[r2SCAN] cubic MgYAgCu [F4̄3m], neutral V_Ag, 32-atom cell: density of states within about 0.4 eV of the Fermi level = 0.639 states/eV per atom
[HSE06] monoclinic MoTlOCl₄ [C2]: largest spin moment on one atom = 0.860 μB